Calculated properties

When cyclo[CCCH2CH2CCHCH2CH2]* → cyclo[CCCH2CH2CCCH2CH2]* + H* on Ir(100) is calculated with rev-vdW-DF2 (remark: not checked against measurements), the reaction energy (each species adsorbed separately) is -0.57 eV.